Simulation summary

DFT (r2SCAN) predicts that CoNi<sub>3</sub>Si<sub>8</sub> (space group Cmmm, No. 65) has a DOS within ~0.4 eV of E<sub>F</sub> of 0.167 states/eV per atom.